Simulation summary

At the optB88-vdW level, Li2BaCaP2 (P-3m1) shows a bulk modulus of 47 GPa.